Within r2SCAN meta-GGA, orthorhombic PdAgZn$_5$ (space group No. 74) is found to have a DOS at the Fermi level of 0.28 per eV per atom. Within r²SCAN+U, MgNi2AsO6 (space group P1) is found to have a 11 component of the elastic stiffness tensor in Voigt notation of 339 GPa, a 12 component of the elastic stiffness tensor in Voigt notation of 143 GPa, a 13 component of the elastic stiffness tensor in Voigt notation of 112 GPa, a 22 component of the elastic stiffness tensor in Voigt notation of 327 GPa, a 23 component of the elastic stiffness tensor in Voigt notation of 105 GPa and a 33 component of the elastic stiffness tensor in Voigt notation of 309 GPa. UI₂Br₄ (space group P1̄, No. 2) was studied in r²SCAN+rVV10, where its formation energy from the elements equals -1.05 eV per atom. orthorhombic WFeP (space group No. 62) was studied in r2SCAN meta-GGA, where its absolute value of the spin moment μ$_S$ at the W site (SOC included) equals 0.15 μ_B. Within r2SCAN meta-GGA, orthorhombic La$_4$RhGa$_3$ (space group No. 25) is found to have a bulk modulus B$_0$ of 56 GPa. Within r2SCAN meta-GGA, tetragonal Sc$_2$MgPd$_4$In (space group No. 123) is found to have a CIELAB lightness of 70, an a* value of 1, a CIELAB b* of 7 and a CIELAB chroma C* of 7. orthorhombic Mg$_{14}$HfAl (space group No. 38) was studied in r2SCAN meta-GGA, where its unscreened Drude ħω_p equals 4.14 eV, its lowest unscreened intraband plasma energy over electric-field directions equals 3.62 eV, its lowest bulk plasmon energy equals 11.62 eV, its −ε′/ε″ (633 nm) equals 1.3, its solar absorptance of an opaque sample equals 20 % and its light transmittance τ$_v$ of a 10 nm layer equals 20 %. triclinic C$_{10}$H$_8$MnN$_{14}$ (space group No. 2) was studied in r²SCAN+rVV10, where its bulk/shear modulus ratio equals 2.57, its P-wave velocity V$_P$ equals 3.62 km/s, its v$_t$ equals 1.83 km/s, its average elastic wave velocity v$_m$ equals 2.06 km/s, its characteristic Debye temperature Θ equals 275 K and its κ$_L$,min equals 0.82 W/mK. monoclinic LiTlPbI$_4$ (space group No. 11) was studied in r²SCAN+rVV10, where its average atomic basin volume of lithium from Bader analysis equals 3.9 Å^3, its average atomic basin volume of thallium from Bader analysis equals 33.3 Å^3, its average atomic basin volume of lead from Bader analysis equals 27.6 Å^3 and its average atomic basin volume of iodine from Bader analysis equals 49.2 Å^3. Within r2SCAN meta-GGA, BaSnGe (space group P63/mmc) is found to have a mean net atomic charge of Ba from Bader analysis of 1.22 e, a mean net atomic charge of Sn from Bader analysis of -0.41 e and a mean net atomic charge of Ge from Bader analysis of -0.81 e. TiNi12Sn3 (space group P4/mmm) was studied in r2SCAN meta-GGA, where its volume equals 12.2 Å^3/atom. trigonal AsP (space group No. 156) was studied in r²SCAN+rVV10, where its DOS at the Fermi level equals 0.071 per eV per atom. monoclinic SrAg$_2$Br$_4$ (space group No. 12) was studied in r²SCAN + spin-orbit coupling, where its spin-orbit-induced spin splitting in the valence band equals 0.00 meV, its α (VB spin splitting) equals 0.00 eV Å, its spin splitting Δ$_{CB}$ equals 0.00 meV and its conduction band spin splitting parameter α$_c$ equals 0.00 eV Å. Within r2SCAN meta-GGA, SrZr(AsO4)2 (space group P-3m1) is found to have an electron effective mass for density of states calculations of 0.93 m₀, an effective conduction band density of states (300 K) of 2.2e+19 per cm³, a splitting between the lowest and second-lowest conduction bands of 0.75 eV, a hole effective mass m$_h$* of 5.1 m₀, a m*$_{DOS}$,h of 5.9 m₀ and a 300 K effective density of valence-band states N$_V$ of 3.6e+20 per cm³. SrMnPtO6 (space group P312) was studied in HSE06 hybrid DFT, where its calculated smallest direct band-gap energy E$_g$,dir equals 1.26 eV. tetragonal LaFeSn$_3$ (space group No. 107) was studied in r2SCAN meta-GGA, where its μ_0M_s equals 0.13 T and its spin polarization at the Fermi level equals -20 %.